DFT results

When AgAuSiSe3 in Cc is calculated with strained cells' stresses (r²SCAN+rVV10), the longitudinal modulus, as AMSET was given it is 61 GPa. When CsSn3Sb3 in Pnma (temperature: 900, bands: hse06, carriers: electrons, doping: 19) is calculated with strained cells' stresses (r²SCAN), the longitudinal modulus, as AMSET was given it is 31 GPa. We ran strained cells' stresses (r²SCAN+rVV10) on CdAs4 in P41212 (temperature: 300, bands: hse06, carriers: holes, doping: 19) and found that its longitudinal modulus, as AMSET was given it is 85 GPa. When CuHgZnGaTe4 in I-4 (temperature: 600, bands: hse06, carriers: holes, doping: 19) is calculated with strained cells' stresses (r²SCAN), the longitudinal modulus, as AMSET was given it is 79 GPa. When CsAu in Fm-3m (temperature: 600, bands: hse06, carriers: electrons, doping: 19) is calculated with strained cells' stresses (r²SCAN+rVV10), the longitudinal modulus, as AMSET was given it is 17 GPa. We ran strained cells' stresses (r²SCAN) on CdZnAsP in P212121 (temperature: 600, bands: hse06, carriers: holes, doping: 19) and found that its longitudinal modulus, as AMSET was given it is 119 GPa. We ran strained cells' stresses (r²SCAN) on half-Heusler LuNiBi in F-43m (temperature: 300, bands: hse06, carriers: holes, doping: 19) and found that its longitudinal modulus, as AMSET was given it is 171 GPa. When Cu3Au3Ta2Te8 in R3m (temperature: 900, bands: hse06, carriers: electrons, doping: 19) is calculated with strained cells' stresses (r²SCAN+rVV10), the longitudinal modulus, as AMSET was given it is 63 GPa.